At the BLYP level, In5PSb4 (space group No. 160) (+1.5% equibiaxial strain in (0001)) shows a DOS near E_F (about ±0.2 eV) of 0.085 states/eV per atom, an E(ε) − E(0) of 3.536 meV atom⁻¹ and a mean in-plane stress (negative in compression) of 0.979 GPa.

At the WC level, HgNa3F6 (space group No. 146) (remark: doubtful: the average over energy may be far from the value at the Fermi level itself, and can even change the other way) shows a DOS near E_F (about ±0.2 eV) of 1.022 states/eV per atom.

According to r2SCAN+SOC, CuAg2Pt3 (space group No. 164) ([11-20] axis strained by +2%, remaining dimensions unchanged) has a DOS near E_F (about ±0.2 eV) of 0.423 states/eV per atom.

At the SCAN level, RuNbTa2 (space group No. 123) (-1.5% equibiaxial strain in (100)) shows a DOS near E_F (about ±0.2 eV) of 0.475 states/eV per atom, an avg. Fermi velocity v_F of 5.883 10⁵ m/s, an E(ε) − E(0) of 8.135 meV atom⁻¹ and a mean in-plane stress (negative in compression) of -5.217 GPa.

At the AM05 level, Cu (+2% strain applied along the [001] axis) shows a DOS near E_F (about ±0.2 eV) of 0.296 states/eV per atom, an avg. Fermi velocity v_F of 10.98 10⁵ m/s, a direction-averaged ω_p of 9.120 eV, an ω_p (basal plane) of 9.114 eV, a Drude plasma frequency for light polarized along c of 9.134 eV and a direction-averaged ρλ of 6.533 10⁻¹⁶ Ω m². In experiments on unstrained Cu (Fm-3m), the plasma energy is 9.3 eV (optical constants), the plasma energy is 8.4 eV (300 K, infrared Drude fit) and the plasma energy is 9.3 eV (bulk, Drude parameter).

According to GAM, GaZnMg (space group No. 216) has a DOS near E_F (about ±0.2 eV) of 0.367 states/eV per atom, an avg. Fermi velocity v_F of 10.28 10⁵ m/s, a shear modulus (VRH average) of 15.98 GPa, an aggregate Young's modulus Y (VRH) of 41.95 GPa, a stiffness matrix element C11 of 50.89 GPa and a stiffness matrix element C12 of 30.61 GPa.

At the r2SCAN level, Pb (space group Im-3m) shows a DOS near E_F (about ±0.2 eV) of 0.569 states/eV per atom, an avg. Fermi velocity v_F of 13.64 10⁵ m/s and an energy relative to fcc of 34.74 meV atom⁻¹.

At the LDA (VWN) level, rock-salt TaC (space group Fm-3m) (-1.5% biaxial strain in the (110) plane, other dimensions held) shows a DOS near E_F (about ±0.2 eV) of 0.307 states/eV per atom and an avg. Fermi velocity v_F of 9.554 10⁵ m/s.

According to r2SCAN+SOC, MoTi4Nb3 (space group No. 123) has a DOS near E_F (about ±0.2 eV) of 1.728 states/eV per atom.

According to HSE06, IrRu3 (space group No. 25) (same cell size and shape as Ru3Ni) has a DOS near E_F (about ±0.2 eV) of 0.626 states/eV per atom and an avg. Fermi velocity v_F of 7.187 10⁵ m/s.

At the r2SCAN+rVV10 level, Al2CuIr (space group No. 187) shows a DOS near E_F (about ±0.2 eV) of 0.515 states/eV per atom, an avg. Fermi velocity v_F of 5.233 10⁵ m/s, a direction-averaged ω_p of 6.677 eV, an ω_p (basal plane) of 5.840 eV, a Drude plasma frequency for light polarized along c of 8.095 eV and a direction-averaged ρλ of 8.186 10⁻¹⁶ Ω m².

According to TM, Al2C (space group No. 194) has a DOS near E_F (about ±0.2 eV) of 0.058 states/eV per atom.

At the HSE06 level, WP2 (space group No. 12) (applied [100]–[010] shear of +3.6%) shows a DOS near E_F (about ±0.2 eV) of 0.184 states/eV per atom.

At the HISS level, Au3RhHf2 (space group No. 99) ([110] axis strained by +1%, remaining dimensions unchanged) shows a DOS near E_F (about ±0.2 eV) of 0.325 states/eV per atom, an E(ε) − E(0) of 1.813 meV atom⁻¹ and a tension-positive uniaxial stress of 3.203 GPa.

According to LDA, ZrTa2C (space group Cmmm) (-1% biaxial strain in the (001) plane) has a DOS near E_F (about ±0.2 eV) of 0.523 states/eV per atom and an avg. Fermi velocity v_F of 3.657 10⁵ m/s.

At the rSCAN level, Rh3Ti2Mg (space group No. 123) shows a DOS near E_F (about ±0.2 eV) of 0.711 states/eV per atom.

At the MS2 level, Nb2V (space group No. 139) shows a DOS near E_F (about ±0.2 eV) of 1.624 states/eV per atom and an avg. Fermi velocity v_F of 3.823 10⁵ m/s.

At the BEEF-vdW level, CaCo2SiPb (space group No. 107) shows a DOS near E_F (about ±0.2 eV) of 0.462 states/eV per atom.

At the r2SCAN level, Cu2Ni (space group No. 189) shows a DOS near E_F (about ±0.2 eV) of 0.593 states/eV per atom.

According to WC, RuW2Ta3 (space group No. 123) has a DOS near E_F (about ±0.2 eV) of 0.558 states/eV per atom.

At the LDA level, L12 AlPt3 shows a DOS near E_F (about ±0.2 eV) of 0.653 states/eV per atom and an avg. Fermi velocity v_F of 3.968 10⁵ m/s.

At the rev-vdW-DF2 level, Ti2Hf2CN3 (space group No. 47) shows a DOS near E_F (about ±0.2 eV) of 0.349 states/eV per atom.

According to SCAN, CuIrRuNb (space group No. 47) has a DOS near E_F (about ±0.2 eV) of 0.865 states/eV per atom and an avg. Fermi velocity v_F of 2.918 10⁵ m/s.

At the LDA (VWN) level, WV (space group No. 227) (-0.75% equibiaxial strain in (111)) shows a DOS near E_F (about ±0.2 eV) of 0.872 states/eV per atom and an avg. Fermi velocity v_F of 5.255 10⁵ m/s.